DFT results

At the r2SCAN+U+rVV10 level, orthorhombic TlFeBr3 (Pnma, #62) shows a formation energy of -0.91 eV per atom. At the r²SCAN level, orthorhombic CeAsTe (Pnma, #62) shows a formation energy of -1.42 eV per atom. At the GGA-PBE level, layered LiCrO2 (R-3m, #166) shows a formation energy of -2.07 eV per atom. At the r2SCAN+rVV10 level, Li4NbS2Cl3 (P-6m2) shows a formation energy of -1.86 eV per atom. According to r2SCAN+rVV10, orthorhombic Ca2Y2S5 (Cmc21, #36) has a formation energy of -2.42 eV per atom. At the r²SCAN level, rhombohedral VTc(SO4)3 (R3, #146) shows a formation energy of -1.57 eV per atom. At the r2SCAN+rVV10 level, trigonal Ba4O3(OH)2 (P-3m1, #164) shows a formation energy of -2.40 eV per atom. At the r²SCAN level, monoclinic Te4O11F2 (C2, #5) shows a formation energy of -1.07 eV per atom. At the r2SCAN+rVV10 level, orthorhombic LiFeSe2 (Pna21, #33) shows a formation energy of -0.76 eV per atom. At the GGA-PBE level, rhombohedral La6WO12 (R-3, #148) shows a formation energy of -3.24 eV per atom. In experiments on La6WO12 (phase not stated), the formation enthalpy is -6412 kJ/mol. At the r2SCAN+rVV10 level, monoclinic K2Co(CO3)2 (P21, #4) shows a formation energy of -1.68 eV per atom. At the r2SCAN+U level, triclinic NiV2Te2O10 (P-1, #2) shows a formation energy of -1.74 eV per atom.